DFT results

When HfZrMo2O8 (space group P2/m) is calculated with GGA-PBE, the average Mo-site bond length (5 nearest neighbors) is 2.157 Å.